DFT results

Q: What does GGA-PBE give for FeTi2P2Cl2 [Cm, #8] (remark: doubtful)?
A: The density of states within about 0.2 eV of the Fermi level is 0.696 states/eV per atom.

Task: estimate the r²SCAN+SOC result for a (110) slab of NaCl-type ThS (8.0 Å thick film) (remark: doubtful).
Answer: density of states within about 0.2 eV of the Fermi level 1.118 states/eV per atom

Task: estimate the r²SCAN+rVV10 result for a two-dimensional (2D) nanosheet of GeIn2Te4 [R-3m, #166] (1 monolayer).
Answer: density of states within about 0.2 eV of the Fermi level 0.196 states/eV per atom

Q: What does PW91 give for a (001) slab of NiAl [P2_13, #198] (6.9 Å thick film)?
A: The density of states within about 0.2 eV of the Fermi level is 0.498 states/eV per atom.

Task: estimate the r²SCAN result for a (001) slab of PtGa [P2_13, #198] (5.0 Å thick film).
Answer: density of states within about 0.2 eV of the Fermi level 0.427 states/eV per atom

Task: estimate the PBE+rVV10L result for a (010) slab of ordered NbAs0.5P0.5 [Imm2, #44] (6.9 Å thick film).
Answer: density of states within about 0.2 eV of the Fermi level 0.663 states/eV per atom

Q: What does PW91 give for a (11-20) slab of WC-type TaN (10.2 Å thick film)?
A: The density of states within about 0.2 eV of the Fermi level is 0.414 states/eV per atom.

Q: What does GGA-PBE give for a (101) slab of TaSi2 [I4/mmm, #139] (9.1 Å thick film)?
A: The density of states within about 0.2 eV of the Fermi level is 0.512 states/eV per atom.

Q: What does PW91 give for a (111) slab of Fe [Fm-3m, #225] (13.8 Å thick film) (remark: doubtful)?
A: The density of states within about 0.2 eV of the Fermi level is 1.822 states/eV per atom.

Task: estimate the GGA-PBEsol result for a (110) slab of CoRuAl2 [P4/mmm, #123] (10.3 Å thick film).
Answer: density of states within about 0.2 eV of the Fermi level 0.809 states/eV per atom

Q: What does GGA-PBEsol give for the (001) surface of PdNiSi2 [P21/m] (5.9 Å film)?
A: The density of states within about 0.2 eV of the Fermi level is 0.554 states/eV per atom.

Q: What does GGA-PBEsol give for a (0001) slab of TaNb2Ru9 [P-3m1, #164] (13.3 Å thick film)?
A: The density of states within about 0.2 eV of the Fermi level is 1.030 states/eV per atom.

Q: What does DFT-LDA give for a (010) slab of RuIrO4 [Cmmm, #65] (6.3 Å thick film)?
A: The density of states within about 0.2 eV of the Fermi level is 0.618 states/eV per atom.

Q: What does GGA-PBE give for a (11-20) slab of Zr4CN3 [R-3m, #166] (8.2 Å thick film)?
A: The density of states within about 0.2 eV of the Fermi level is 0.449 states/eV per atom.

Q: What does GGA-PBE give for a two-dimensional (2D) nanosheet of 3R-TaS2 [R3m, #160] (3L)?
A: The density of states within about 0.2 eV of the Fermi level is 0.730 states/eV per atom.

Task: estimate the GGA-PBEsol result for purple plague (Al2Au).
Answer: density of states within about 0.2 eV of the Fermi level 0.301 states/eV per atom and mean Fermi velocity 10.96 10⁵ m/s